Compound & Symmetry & System & Functional & Result \\
\hline
hexagonal SrAgCu & P$\bar{6}$m2 & - & WC & density of states within about 0.2 eV of the Fermi energy 0.377 states/eV per atom; Fermi velocity averaged over the Fermi surface 7.400 10⁵ m/s \\
CaLa2Pt2PdSn3 & Amm2 & (110) surface, 7.9 Å film & HSE06 & calculated energy band gap 0.00 eV \\
triclinic CaCu$_{11}$Si & P$\bar{1}$ & neutral vacancy on the Cu sublattice (V$_{Cu}$) (next to 1 Ca, 12 Cu and 1 Si), 26 atoms per supercell, pure elements as reference & PBEsol & formation energy E$_{f}$ 1.04 eV \\
MgLaNiAl & - & thin film exposing the (110) face, ca. 8 Å thick, in the ordered crystal's own setting, outermost Al sites occupied by In & HSE06 & density of states within about 0.2 eV of the Fermi energy 0.565 states/eV per atom \\